Computed values

We ran HSE06 on r²SCAN geometries on an O atom (bonded to 2 In and 1 Ga; 2.88 Å from the defect) at interstitial H (charge -1; as H on metal; nearest metals Zn at 1.7 Å, In at 1.9 Å, Zn at 2.4 Å, In at 3.1 Å and Ga at 3.5 Å) in amorphous InGaZnO₄ (remark: such values missed their lab check; a learned potential made the glass; usually not the lowest form at this charge) and found that its ¹⁷O C_Q is 4.61 MHz.